Relaxed structures from a DFT study of W on Si's site at the 90° Shockley partial in Si (Fd-3m)

They can include metastable forms and reference structures, such as a clean host or a free molecule. Learned potentials proposed many of the starting structures, and made any amorphous part.

The defect in the dipole's cell (Si575W, charge +1, net moment 1 μB), relaxed in r2SCAN:
576
Lattice="18.8602 -18.9094 0.0129 21.0645 18.9094 -0.0214 0 0 15.3992" pbc="T T T"
Si 21.823 -15.347 0.014
Si 21.735 -12.99 0.012
Si 17.282 -12.209 0.009
Si 23.921 -12.161 0.015
Si 10.546 -9.875 0.008
Si 17.26 -9.844 0.01
Si 23.9 -9.819 0.016
Si 19.488 -9.056 0.013
Si 19.523 -6.696 0.016
Si 26.132 -6.701 0.019
Si 8.261 -5.882 0.006
Si 15.071 -5.9 0.007
Si 21.753 -5.903 0.018
Si 28.341 -5.942 0.048
Si 15.17 -3.533 0.009
Si 21.856 -3.547 0.021
Si 3.676 -2.755 0.012
Si 17.445 -2.759 0.014
Si 24.092 -2.752 0.025
Si 17.745 -0.41 0.023
Si 24.332 -0.402 0.024
Si 1.071 0.397 0.011
Si 19.984 0.399 0.012
Si 20.26 2.749 0.017
Si 7.337 2.793 0.001
Si 26.99 2.752 0.02
Si 13.745 2.893 0.022
Si 29.329 3.384 0.013
Si 22.507 3.549 0.021
Si 15.956 3.599 0.015
Si 29.358 5.797 0.007
Si 16.02 5.933 0.015
Si 22.618 5.907 0.012
Si 31.599 6.628 -0.013
Si 18.228 6.708 0.009
Si 24.861 6.684 0.016
Si 11.647 9.064 -0.002
Si 18.252 9.054 0.005
Si 24.894 9.05 0.004
Si 13.859 9.807 0.029
Si 27.13 9.829 0.01
Si 20.458 9.85 -0.001
Si 20.424 12.206 -0.01
Si 27.105 12.205 -0.004
Si 22.632 12.997 -0.011
Si 22.532 15.356 -0.019
Si 28.404 -3.6 0.08
Si 3.339 -0.396 0.071
Si 7.626 0.429 0.069
Si 26.571 0.428 0.104
Si 13.846 12.135 0.066
Si 30.606 -2.88 0.153
Si 13.352 0.611 0.27
Si 31.046 -0.605 0.529
Si 11.136 0.616 1.258
Si 33.258 -0.597 1.592
Si 11.721 -3.425 1.806
Si 10.577 2.868 1.763
Si 16.306 -16.151 1.917
Si 18.51 -15.349 1.93
Si 18.415 -12.992 1.931
Si 25.022 -12.959 1.925
Si 13.891 -12.261 1.927
Si 20.624 -12.201 1.935
Si 13.892 -9.867 1.924
Si 20.596 -9.845 1.935
Si 27.188 -9.821 1.916
Si 16.133 -9.066 1.937
Si 29.407 -9.101 1.936
Si 9.433 -9.045 1.935
Si 22.804 -9.045 1.941
Si 16.169 -6.689 1.943
Si 22.835 -6.694 1.944
Si 9.437 -6.638 1.925
Si 18.418 -5.91 1.943
Si 25.049 -5.912 1.942
Si 11.69 -5.826 1.867
Si 4.832 -3.533 1.941
Si 18.522 -3.547 1.95
Si 33.735 -2.875 1.901
Si 20.773 -2.752 1.948
Si 14.06 -2.702 1.914
Si 23.258 0.411 1.946
Si 37.659 0.395 1.855
Si 16.97 2.749 1.945
Si 4.071 2.762 1.928
Si 23.603 2.756 1.947
Si 32.722 3.377 1.908
Si 19.195 3.545 1.946
Si 6.223 3.608 1.904
Si 12.711 3.729 1.927
Si 32.714 5.793 1.908
Si 19.3 5.9 1.936
Si 25.98 5.893 1.943
Si 12.735 6.037 1.936
Si 28.253 6.619 1.949
Si 14.954 6.728 1.94
Si 21.522 6.699 1.937
Si 8.34 6.766 1.867
Si 28.27 9.023 1.93
Si 14.962 9.053 1.949
Si 21.558 9.059 1.927
Si 17.157 9.845 1.928
Si 23.782 9.848 1.928
Si 17.123 12.189 1.919
Si 23.758 12.213 1.918
Si 19.311 12.992 1.913
Si 25.981 13.01 1.921
Si 19.202 15.343 1.893
Si 21.388 16.147 1.898
Si 21.046 18.502 1.892
Si 29.41 -6.783 1.951
Si 31.604 -6.026 2.019
Si 25.138 -3.561 1.952
Si 27.349 -2.79 1.99
Si 7.056 -2.704 1.952
Si 14.534 -0.374 2.017
Si 21.012 -0.398 1.956
Si 27.587 -0.434 1.996
Si 4.471 0.415 1.991
Si 16.755 0.396 1.974
Si 30.375 2.63 2.014
Si 25.888 3.527 1.963
Si 31.583 -3.706 2.077
Si 6.786 -0.338 2.103
Si 29.802 0.32 2.278
Si 11.236 -0.341 3.467
Si 34.233 0.335 3.607
Si 36.548 -0.416 3.744
Si 9.466 3.683 3.698
Si 15.06 -13.014 3.847
Si 26.089 -9.073 3.848
Si 12.778 -9.033 3.842
Si 12.796 -6.633 3.823
Si 34.813 -3.604 3.848
Si 10.661 -2.649 3.754
Si 1.078 0.403 3.817
Si 33.98 2.7 3.803
Si 13.685 2.783 3.835
Si 36.203 3.529 3.817
Si 9.449 6.008 3.769
Si 31.609 6.633 3.843
Si 18.242 9.035 3.848
Si 27.154 9.858 3.849
Si 20.417 12.197 3.838
Si 27.149 12.252 3.84
Si 16.023 12.96 3.848
Si 22.622 12.99 3.838
Si 22.514 15.346 3.825
Si 18.104 16.15 3.817
Si 19.636 -16.146 3.855
Si 21.824 -15.344 3.863
Si 21.729 -12.993 3.86
Si 17.285 -12.216 3.855
Si 23.922 -12.196 3.859
Si 10.549 -9.872 3.856
Si 17.262 -9.851 3.857
Si 23.889 -9.853 3.862
Si 19.488 -9.062 3.861
Si 19.523 -6.703 3.864
Si 26.096 -6.746 3.863
Si 28.31 -6.045 3.868
Si 15.059 -5.872 3.866
Si 21.747 -5.906 3.868
Si 8.325 -5.803 3.859
Si 28.335 -3.739 3.885
Si 21.85 -3.551 3.87
Si 15.131 -3.495 3.875
Si 8.31 -3.387 3.851
Si 3.651 -2.763 3.853
Si 24.074 -2.757 3.871
Si 17.426 -2.746 3.878
Si 3.317 -0.404 3.854
Si 17.718 -0.396 3.945
Si 24.29 -0.403 3.874
Si 13.434 0.425 3.91
Si 19.982 0.4 3.914
Si 26.503 0.383 3.871
Si 26.985 2.71 3.902
Si 20.268 2.751 3.874
Si 7.291 2.894 3.856
Si 15.905 3.544 3.865
Si 22.515 3.551 3.873
Si 29.357 5.82 3.907
Si 15.998 5.894 3.863
Si 22.627 5.913 3.862
Si 18.21 6.685 3.858
Si 24.872 6.696 3.865
Si 11.642 6.77 3.859
Si 11.643 9.089 3.867
Si 24.911 9.07 3.853
Si 13.863 9.804 3.878
Si 20.448 9.84 3.85
Si 13.853 12.125 3.903
Si 30.472 -2.885 4.007
Si 29.323 3.421 3.964
Si 7.699 0.604 4.12
Si 29.923 -0.631 4.489
Si 9.903 0.607 5.125
Si 27.737 -0.62 5.569
Si 10.442 2.852 5.631
Si 11.712 -3.434 5.74
Si 33.434 -0.427 5.655
Si 37.684 0.396 5.67
Si 8.354 6.747 5.719
Si 19.216 15.346 5.744
Si 21.091 18.512 5.721
Si 16.294 -16.154 5.768
Si 18.503 -15.357 5.781
Si 18.41 -12.998 5.784
Si 25.02 -12.944 5.798
Si 13.942 -12.206 5.774
Si 20.62 -12.208 5.787
Si 20.588 -9.853 5.789
Si 13.918 -9.83 5.766
Si 27.196 -9.829 5.767
Si 22.797 -9.06 5.786
Si 29.402 -9.067 5.802
Si 9.432 -9.046 5.783
Si 16.154 -9.048 5.781
Si 16.186 -6.681 5.782
Si 22.821 -6.714 5.792
Si 29.406 -6.745 5.812
Si 9.436 -6.645 5.782
Si 31.613 -6.013 5.832
Si 18.432 -5.906 5.79
Si 25.031 -5.943 5.788
Si 11.684 -5.832 5.762
Si 25.096 -3.607 5.796
Si 4.815 -3.548 5.771
Si 18.537 -3.548 5.792
Si 27.304 -2.896 5.789
Si 33.71 -2.791 5.756
Si 7.025 -2.706 5.766
Si 14.022 -2.696 5.824
Si 20.786 -2.749 5.797
Si 21.075 -0.401 5.824
Si 4.303 0.407 5.809
Si 23.317 0.41 5.822
Si 16.955 2.745 5.796
Si 4.071 2.773 5.777
Si 23.604 2.759 5.802
Si 19.187 3.54 5.794
Si 25.878 3.528 5.808
Si 32.861 3.51 5.765
Si 6.23 3.63 5.799
Si 12.655 3.584 5.761
Si 12.702 5.93 5.771
Si 19.296 5.899 5.785
Si 25.977 5.897 5.796
Si 32.786 5.883 5.763
Si 14.92 6.681 5.785
Si 21.521 6.694 5.785
Si 28.233 6.664 5.805
Si 14.948 9.016 5.791
Si 21.557 9.054 5.775
Si 28.261 9.051 5.783
Si 17.149 9.814 5.771
Si 23.78 9.844 5.775
Si 17.131 12.156 5.754
Si 23.75 12.207 5.764
Si 19.312 12.989 5.759
Si 25.973 12.997 5.763
Si 21.402 16.15 5.752
Si 31.592 -3.691 5.873
Si 6.517 -0.372 5.877
Si 16.593 0.404 5.868
Si 30.639 2.682 5.866
Si 14.268 -0.335 5.958
Si 31.257 0.376 6.099
Si 9.808 -0.372 7.31
Si 34.824 -3.639 7.647
Si 10.408 -2.68 7.596
Si 36.726 -0.41 7.634
Si 26.831 0.338 7.587
Si 34.521 0.375 7.554
Si 9.461 3.677 7.591
Si 9.44 6.001 7.647
Si 19.633 -16.148 7.709
Si 21.823 -15.347 7.714
Si 15.072 -12.994 7.705
Si 21.736 -12.989 7.713
Si 17.294 -12.2 7.712
Si 23.921 -12.16 7.715
Si 10.553 -9.861 7.71
Si 17.266 -9.835 7.712
Si 23.901 -9.818 7.714
Si 12.789 -9.051 7.694
Si 19.493 -9.05 7.715
Si 26.109 -9.037 7.693
Si 12.818 -6.665 7.674
Si 19.528 -6.69 7.72
Si 26.135 -6.697 7.71
Si 8.261 -5.881 7.705
Si 15.076 -5.895 7.709
Si 21.759 -5.898 7.721
Si 28.347 -5.932 7.734
Si 28.407 -3.589 7.736
Si 8.184 -3.508 7.695
Si 15.173 -3.529 7.711
Si 21.86 -3.539 7.725
Si 3.677 -2.754 7.712
Si 17.45 -2.756 7.718
Si 24.095 -2.743 7.714
Si 17.755 -0.408 7.735
Si 24.492 -0.407 7.688
Si 1.066 0.397 7.715
Si 20.001 0.399 7.731
Si 20.264 2.749 7.721
Si 27.048 2.704 7.696
Si 34.017 2.708 7.692
Si 7.335 2.794 7.701
Si 13.742 2.893 7.723
Si 29.353 3.434 7.736
Si 22.512 3.547 7.725
Si 15.953 3.6 7.715
Si 36.226 3.55 7.689
Si 29.37 5.833 7.715
Si 16.018 5.934 7.713
Si 22.619 5.906 7.714
Si 31.615 6.647 7.689
Si 11.644 6.745 7.692
Si 18.226 6.71 7.708
Si 24.862 6.686 7.716
Si 11.646 9.071 7.701
Si 18.252 9.056 7.702
Si 24.894 9.053 7.704
Si 13.863 9.799 7.714
Si 27.13 9.833 7.708
Si 20.457 9.853 7.698
Si 13.857 12.123 7.723
Si 20.424 12.208 7.688
Si 27.104 12.209 7.695
Si 16.038 12.935 7.671
Si 22.631 13.001 7.69
Si 22.532 15.36 7.682
Si 18.114 16.137 7.668
Si 30.621 -2.865 7.833
Si 3.336 -0.395 7.772
Si 7.621 0.429 7.767
Si 13.346 0.611 7.971
Si 31.159 -0.613 8.255
Si 11.131 0.616 8.958
Si 33.345 -0.614 9.306
Si 11.721 -3.424 9.506
Si 10.575 2.868 9.463
Si 16.315 -16.147 9.63
Si 18.519 -15.344 9.636
Si 18.421 -12.987 9.635
Si 25.025 -12.952 9.626
Si 13.901 -12.252 9.63
Si 20.63 -12.195 9.637
Si 13.897 -9.86 9.626
Si 20.603 -9.838 9.638
Si 27.193 -9.809 9.616
Si 16.137 -9.061 9.639
Si 29.407 -9.083 9.644
Si 9.434 -9.039 9.637
Si 22.814 -9.035 9.642
Si 29.424 -6.753 9.641
Si 16.173 -6.684 9.645
Si 22.848 -6.685 9.647
Si 9.437 -6.635 9.626
Si 18.423 -5.905 9.646
Si 25.071 -5.902 9.639
Si 11.69 -5.823 9.568
Si 25.13 -3.552 9.647
Si 4.831 -3.532 9.642
Si 33.775 -2.901 9.589
Si 14.059 -2.702 9.614
Si 20.783 -2.746 9.649
Si 23.38 0.396 9.62
Si 37.687 0.4 9.599
Si 23.631 2.75 9.638
Si 4.072 2.766 9.63
Si 16.968 2.753 9.645
Si 32.746 3.395 9.615
Si 19.193 3.548 9.644
Si 25.918 3.503 9.632
Si 6.224 3.613 9.605
Si 12.71 3.728 9.627
Si 32.725 5.808 9.61
Si 19.298 5.903 9.635
Si 25.992 5.879 9.628
Si 12.735 6.036 9.636
Si 14.953 6.729 9.638
Si 21.521 6.701 9.635
Si 8.343 6.774 9.569
Si 28.269 9.036 9.63
Si 14.963 9.054 9.642
Si 21.557 9.061 9.627
Si 17.159 9.843 9.626
Si 23.781 9.851 9.626
Si 17.126 12.185 9.615
Si 23.756 12.216 9.619
Si 19.314 12.99 9.614
Si 25.98 13.011 9.621
Si 19.209 15.34 9.6
Si 21.394 16.148 9.606
Si 21.065 18.506 9.616
Si 31.639 -6.072 9.686
Si 31.625 -3.765 9.719
Si 18.529 -3.542 9.653
Si 27.353 -2.788 9.653
Si 7.056 -2.704 9.652
Si 14.53 -0.374 9.716
Si 21.087 -0.398 9.651
Si 27.69 -0.434 9.663
Si 4.47 0.417 9.693
Si 16.749 0.399 9.673
Si 30.409 2.657 9.72
Si 28.253 6.638 9.65
Si 6.785 -0.337 9.803
Si 29.994 0.318 10.005
Si 11.233 -0.342 11.166
Si 34.197 0.306 11.356
Si 9.466 3.684 11.398
Si 12.777 -9.033 11.543
Si 26.127 -9.022 11.55
Si 12.795 -6.632 11.524
Si 10.659 -2.649 11.454
Si 36.529 -0.423 11.466
Si 1.092 0.409 11.534
Si 33.969 2.679 11.516
Si 13.685 2.782 11.533
Si 36.194 3.521 11.523
Si 9.45 6.009 11.469
Si 31.607 6.635 11.544
Si 18.241 9.037 11.55
Si 24.912 9.065 11.546
Si 20.416 12.196 11.541
Si 27.148 12.254 11.542
Si 16.031 12.947 11.55
Si 22.622 12.988 11.541
Si 22.515 15.345 11.531
Si 18.103 16.146 11.521
Si 19.646 -16.138 11.56
Si 21.835 -15.331 11.566
Si 15.055 -13.021 11.551
Si 21.743 -12.976 11.562
Si 17.281 -12.218 11.558
Si 23.94 -12.17 11.561
Si 10.55 -9.87 11.557
Si 17.262 -9.852 11.559
Si 23.917 -9.816 11.562
Si 19.49 -9.061 11.562
Si 19.528 -6.701 11.565
Si 26.154 -6.669 11.567
Si 28.399 -5.956 11.587
Si 15.057 -5.871 11.566
Si 21.756 -5.9 11.568
Si 8.324 -5.802 11.56
Si 28.388 -3.589 11.585
Si 34.815 -3.624 11.554
Si 15.131 -3.494 11.575
Si 21.856 -3.545 11.573
Si 8.31 -3.387 11.551
Si 3.652 -2.763 11.557
Si 17.426 -2.744 11.576
Si 24.087 -2.75 11.572
Si 3.326 -0.403 11.563
Si 17.727 -0.395 11.632
Si 24.384 -0.409 11.584
Si 13.431 0.424 11.607
Si 19.999 0.399 11.587
Si 26.642 0.402 11.588
Si 27.012 2.74 11.59
Si 20.273 2.751 11.565
Si 7.292 2.895 11.556
Si 15.903 3.549 11.564
Si 22.523 3.547 11.557
Si 29.357 5.833 11.599
Si 15.996 5.9 11.563
Si 22.629 5.91 11.554
Si 18.209 6.687 11.558
Si 24.875 6.689 11.55
Si 11.643 6.77 11.558
Si 11.645 9.091 11.566
Si 13.868 9.796 11.577
Si 20.447 9.84 11.551
Si 27.153 9.861 11.551
Si 13.861 12.114 11.601
Si 30.72 -2.829 11.665
Si 29.333 3.442 11.661
Si 7.7 0.604 11.82
W 29.087 -1.059 11.874
Si 9.904 0.608 12.824
Si 33.19 -0.474 13.322
Si 10.444 2.851 13.33
Si 11.711 -3.435 13.44
Si 33.7 -2.798 13.449
Si 37.671 0.391 13.378
Si 8.357 6.751 13.418
Si 19.209 15.344 13.45
Si 21.084 18.511 13.427
Si 16.291 -16.157 13.47
Si 18.501 -15.355 13.482
Si 18.412 -12.995 13.484
Si 25.023 -12.94 13.498
Si 13.912 -12.238 13.473
Si 20.624 -12.201 13.487
Si 13.903 -9.853 13.465
Si 20.598 -9.842 13.488
Si 27.199 -9.823 13.469
Si 16.142 -9.061 13.48
Si 29.403 -9.066 13.497
Si 9.431 -9.048 13.484
Si 22.811 -9.041 13.486
Si 16.178 -6.69 13.48
Si 22.843 -6.69 13.491
Si 29.419 -6.739 13.533
Si 9.435 -6.646 13.481
Si 31.631 -6.047 13.546
Si 18.426 -5.911 13.487
Si 25.066 -5.906 13.494
Si 11.683 -5.833 13.462
Si 18.533 -3.551 13.489
Si 25.136 -3.559 13.49
Si 4.817 -3.549 13.473
Si 20.784 -2.751 13.495
Si 27.366 -2.807 13.543
Si 7.026 -2.707 13.467
Si 14.02 -2.696 13.522
Si 21.07 -0.401 13.5
Si 4.313 0.41 13.513
Si 23.31 0.414 13.491
Si 30.562 2.53 13.524
Si 16.956 2.746 13.492
Si 4.076 2.776 13.478
Si 23.599 2.763 13.493
Si 32.79 3.435 13.462
Si 19.19 3.539 13.486
Si 25.87 3.538 13.495
Si 6.234 3.633 13.499
Si 12.658 3.582 13.46
Si 32.749 5.829 13.461
Si 12.704 5.927 13.468
Si 19.297 5.898 13.482
Si 25.973 5.903 13.487
Si 14.92 6.685 13.489
Si 21.523 6.691 13.48
Si 28.232 6.662 13.503
Si 14.945 9.023 13.502
Si 28.26 9.049 13.483
Si 21.557 9.052 13.474
Si 17.149 9.813 13.476
Si 23.782 9.838 13.472
Si 17.126 12.155 13.466
Si 23.752 12.202 13.463
Si 19.308 12.988 13.463
Si 25.973 12.995 13.465
Si 21.397 16.149 13.454
Si 31.592 -3.739 13.603
Si 6.523 -0.372 13.579
Si 27.613 -0.445 13.642
Si 30.812 0.098 13.557
Si 16.593 0.404 13.555
Si 14.268 -0.335 13.653
Si 9.812 -0.372 15.011
Si 34.39 0.341 15.19
Si 10.409 -2.68 15.296
Si 36.637 -0.415 15.302
Si 9.463 3.677 15.289
Si 9.441 6 15.345
Si 19.634 -16.149 15.406
Si 15.057 -13.009 15.401
Si 12.782 -9.06 15.392
Si 26.107 -9.04 15.395
Si 12.815 -6.672 15.372
Si 34.796 -3.633 15.365
Si 8.185 -3.509 15.395
Si 33.982 2.684 15.378
Si 36.198 3.534 15.381
Si 11.646 6.74 15.387
Si 16.027 12.941 15.381
Si 18.09 16.139 15.363
